r2SCAN+U predicts that Na4Mn2(P2O7)F6 (P2/c) has an E_form of -2.69 eV per atom.
r²SCAN gives ScCo4P2 (P4_2/mnm) an E_form of -0.70 eV per atom.
r2SCAN+rVV10 predicts that Sn2Se2S (Cmc2_1) has an E_form of -0.36 eV per atom.
r²SCAN gives Ti4Nb3Pd (Pmmm) an E_form of -0.10 eV per atom.
r²SCAN gives Gd2Sc2Ga2O (I4/mmm) an E_form of -1.43 eV per atom.
r²SCAN predicts that SrIrIn3Ga (Pmma) has an E_form of -0.47 eV per atom.
r2SCAN+U+rVV10 gives BiMnO2Cl (P2_1/m) an E_form of -1.65 eV per atom.
r²SCAN gives Ti4RuZn3 (P4/mmm) an E_form of -0.37 eV per atom.
r2SCAN+rVV10 gives CsRb2KCl4 (P2/m) an E_form of -2.27 eV per atom.
r²SCAN predicts that HfTiAl (P6_3/mmc) has an E_form of -0.34 eV per atom.
r²SCAN gives SrNi (Cmcm) an E_form of 0.04 eV per atom.
r2SCAN+U predicts that MgZn6Mn12O24 (P1) has an E_form of -1.94 eV per atom.
r²SCAN predicts that Au4Ge (Cmmm) has an E_form of 0.09 eV per atom.
r²SCAN predicts that Ca3Cu2Zn2Sb4 (P-3m1) has an E_form of -0.69 eV per atom.
r²SCAN gives Ca3Cu9Al2 (Immm) an E_form of -0.15 eV per atom.
r²SCAN predicts that BiP3O9 (P2_1/c) has an E_form of -2.17 eV per atom.
r2SCAN+U+rVV10 predicts that römerite (Fe3(SO4)4·14H2O) has an E_form of -1.28 eV per atom.
r2SCAN+U gives LiCaCu2Cl6 (P-1) an E_form of -1.55 eV per atom.
r²SCAN gives LiGd2OsO6 (P2_1/c) an E_form of -2.68 eV per atom.
r²SCAN gives ZrMn5Ga7 (Imm2) an E_form of -0.24 eV per atom.
r²SCAN predicts that LaAsO (P2_1/m) has an E_form of -2.51 eV per atom.
r2SCAN+U+rVV10 gives Na2TlMnI6 (R3) an E_form of -0.91 eV per atom.
r²SCAN predicts that BaPtAsO6 (P312) has an E_form of -1.53 eV per atom.
r²SCAN gives SrNi5Si2 (Immm) an E_form of -0.39 eV per atom.
r2SCAN+rVV10 predicts that C14H10N4O6Zn (P-1) has an E_form of -0.37 eV per atom.
r²SCAN predicts that Pd21Ge8 (I41/a) has an E_form of -0.47 eV per atom.
r²SCAN predicts that Li7PuO6 (R3) has an E_form of -2.30 eV per atom.
r2SCAN+rVV10 predicts that LiVCl2F4 (I4/mmm) has an E_form of -2.51 eV per atom.
r2SCAN+rVV10 gives (CH3NH3)2KRuBr6 (P-3m1) an E_form of -0.53 eV per atom.
r²SCAN gives FrH5I2O6F4 (P21/c) an E_form of -1.23 eV per atom.
r2SCAN+rVV10 predicts that Tl5SeBr2F (Cmc21) has an E_form of -0.96 eV per atom.
r²SCAN gives Sc6In2C (Fm-3m) an E_form of -0.61 eV per atom.